{"formula": "CH2CHCHO_ads on ruthenium (0001)", "xc": "detailed balance with unit sticking on r2SCAN+rVV10//rev-vdW-DF2", "remark": "the same calculation in rev-vdW-DF2 missed its lab check on binding energies", "log₁₀ of the desorption rate coefficient in s⁻¹ at 200 °C": -12.0, "log₁₀ of the desorption rate coefficient in s⁻¹ at 300 °C": -6.7, "log₁₀ of the desorption rate coefficient in s⁻¹ at 400 °C": -3.1}
{"formula": "SiH3N(CH3)2_ads on molybdenum (111)", "xc": "detailed balance with unit sticking on rev-vdW-DF2", "remark": "this method missed its lab check on binding energies; some starts fell apart, so it may be short-lived", "log₁₀ of the desorption rate coefficient in s⁻¹ at 200 °C": -6.3, "log₁₀ of the desorption rate coefficient in s⁻¹ at 300 °C": -2.1, "log₁₀ of the desorption rate coefficient in s⁻¹ at 400 °C": 0.9}
{"formula": "IrF4(ads) on IrSi(011) (b < a < c setting) with outermost Si layer", "xc": "detailed balance with unit sticking on optB88-vdW//rev-vdW-DF2", "remark": "the same calculation in rev-vdW-DF2 missed its lab check on binding energies; some starts fell apart, so it may be short-lived", "log₁₀ of the desorption rate coefficient in s⁻¹ at 200 °C": -31.3, "log₁₀ of the desorption rate coefficient in s⁻¹ at 300 °C": -22.9, "log₁₀ of the desorption rate coefficient in s⁻¹ at 400 °C": -17.0}
{"formula": "Ni(acac)2 adsorbed on Ni/Si-terminated NiSi(111)", "case": "acac: acetylacetonate", "xc": "detailed balance with unit sticking on r2SCAN+rVV10//rev-vdW-DF2", "remark": "the same calculation in rev-vdW-DF2 missed its lab check on binding energies; an adsorbed state has a lower form, perhaps behind a barrier", "log₁₀ of the desorption rate coefficient in s⁻¹ at 200 °C": -10.2, "log₁₀ of the desorption rate coefficient in s⁻¹ at 300 °C": -4.9, "log₁₀ of the desorption rate coefficient in s⁻¹ at 400 °C": -1.3}
{"formula": "Al(N(CH3)2)2F* on CoAl(110) with mixed Al/Co termination", "xc": "detailed balance with unit sticking on RPBE//rev-vdW-DF2", "remark": "the same calculation in rev-vdW-DF2 missed its lab check on binding energies", "log₁₀ of the desorption rate coefficient in s⁻¹ at 200 °C": 9.1, "log₁₀ of the desorption rate coefficient in s⁻¹ at 300 °C": 10.9, "log₁₀ of the desorption rate coefficient in s⁻¹ at 400 °C": 12.1}
{"formula": "RhF6 adsorbed on Si-terminated MnP-type RhSi(011) (axes b < a < c)", "xc": "detailed balance with unit sticking on optB88-vdW//rev-vdW-DF2", "remark": "the same calculation in rev-vdW-DF2 missed its lab check on binding energies", "log₁₀ of the desorption rate coefficient in s⁻¹ at 200 °C": -53.8, "log₁₀ of the desorption rate coefficient in s⁻¹ at 300 °C": -41.7, "log₁₀ of the desorption rate coefficient in s⁻¹ at 400 °C": -33.3}
{"formula": "C2H2_ads on rhodium (111)", "xc": "detailed balance with unit sticking on optB88-vdW//rev-vdW-DF2", "remark": "the same calculation in rev-vdW-DF2 missed its lab check on binding energies", "log₁₀ of the desorption rate coefficient in s⁻¹ at 200 °C": -11.5, "log₁₀ of the desorption rate coefficient in s⁻¹ at 300 °C": -6.6, "log₁₀ of the desorption rate coefficient in s⁻¹ at 400 °C": -3.1}
{"formula": "CH3CH2CH2CH3 adsorbed on Si-terminated ZrSi2(021) (axes c < a < b)", "xc": "detailed balance with unit sticking on rev-vdW-DF2", "remark": "this method missed its lab check on binding energies", "log₁₀ of the desorption rate coefficient in s⁻¹ at 200 °C": 12.0, "log₁₀ of the desorption rate coefficient in s⁻¹ at 300 °C": 12.5, "log₁₀ of the desorption rate coefficient in s⁻¹ at 400 °C": 12.8}
{"formula": "SiCl3OH adsorbed on the (110) facet of Mo3Si with Si as the terminating layer", "xc": "detailed balance with unit sticking on rev-vdW-DF2", "remark": "this method missed its lab check on binding energies", "log₁₀ of the desorption rate coefficient in s⁻¹ at 200 °C": 11.5, "log₁₀ of the desorption rate coefficient in s⁻¹ at 300 °C": 12.4, "log₁₀ of the desorption rate coefficient in s⁻¹ at 400 °C": 13.0}
{"formula": "NiCl2 adsorbate on the Al/Ni-terminated NiAl(110) facet", "xc": "detailed balance with unit sticking on rev-vdW-DF2", "remark": "this method missed its lab check on binding energies", "log₁₀ of the desorption rate coefficient in s⁻¹ at 200 °C": -15.6, "log₁₀ of the desorption rate coefficient in s⁻¹ at 300 °C": -10.0, "log₁₀ of the desorption rate coefficient in s⁻¹ at 400 °C": -6.1}
{"formula": "adsorbed cyclo-CH2CH2CH2CHCH on hexagonal MoSi2(10-11) with Si termination", "xc": "detailed balance with unit sticking on r2SCAN+rVV10//rev-vdW-DF2", "remark": "the same calculation in rev-vdW-DF2 missed its lab check on binding energies", "log₁₀ of the desorption rate coefficient in s⁻¹ at 200 °C": 1.0, "log₁₀ of the desorption rate coefficient in s⁻¹ at 300 °C": 3.9, "log₁₀ of the desorption rate coefficient in s⁻¹ at 400 °C": 6.0}
{"formula": "H2–TiSi2(131) adsorption system (Strukturbericht C54 substrate, Si/Ti termination, Miller indices in the a < b < c setting)", "xc": "detailed balance with unit sticking on RPBE//rev-vdW-DF2", "remark": "the same calculation in rev-vdW-DF2 missed its lab check on binding energies", "log₁₀ of the desorption rate coefficient in s⁻¹ at 200 °C": 12.7, "log₁₀ of the desorption rate coefficient in s⁻¹ at 300 °C": 12.8, "log₁₀ of the desorption rate coefficient in s⁻¹ at 400 °C": 12.9}